{"compound": "amorphous InGaZnO4 of low density (4.75 g/cm³)", "system": "O atom (bonded to 2 In and 1 Ga; 3.11 Å from the defect) at interstitial H (charge +1; as a hydroxyl; nearest metals Ga at 2.5 Å, Ga at 2.5 Å, Zn at 2.6 Å, In at 2.9 Å and In at 3.2 Å)", "method": "r2SCAN meta-GGA", "remark": "such values missed their lab check; a learned potential made the glass; the structure isn't a minimum in HSE06", "C_Q(¹⁷O) [MHz]": 5.00, "quadrupolar asymmetry parameter ηQ": 0.37}